Computed values

At the r²SCAN shifted to the HSE06 gap level, Rb$_3$CmSb$_2$O$_6$ (P$\bar{3}$m1) shows a refractive index at 589 nm (across c) of 1.96 and a refractive index at 589 nm (along c) of 1.88.

At the r²SCAN+rVV10 shifted to the HSE06 gap level, SnGa$_2$Te (I$\bar{4}$2d) shows a refractive index at 589 nm (across c) of 4.48 and a refractive index at 589 nm (along c) of 4.22.

At the r²SCAN shifted to the HSE06 gap level, LiSbS$_2$ (C2/c) shows a refractive index at 589 nm (at 13° from c) of 3.50, a refractive index at 589 nm (along b) of 3.58 and a refractive index at 589 nm (at 49° from a) of 3.71.

According to r²SCAN+rVV10 shifted to the HSE06 gap, C$_{16}$H$_{18}$ClNO$_2$ (P2$_1$) has a refractive index at 589 nm (at 33° from c) of 1.62, a refractive index at 589 nm (along b) of 1.77 and a refractive index at 589 nm (at 43° from a) of 1.87.